DFT results

| crystal | system | theory | remark | initial-state O 1s core-level shift (CLS) from the mean O binding energy in the defect-free film [eV] | initial-state contribution to the O 1s binding energy shift, referenced to the same atom with no defect present [eV] |
|---|---|---|---|---|---|
| amorphous InGaZnO4 | O atom (bonded to 2 In and 1 Ga; 2.47 Å from the defect) at interstitial H (charge +1; as a hydroxyl; nearest metals Ga at 2.4 Å, Ga at 2.6 Å, In at 2.7 Å, In at 2.8 Å and In at 2.8 Å) | DFT-r2SCAN | not checked against measurements; a learned potential made the glass; without the cell's charged background, about 0.2 eV higher per unit of positive charge; with the core hole its sign may differ | -0.12 | 0.26 |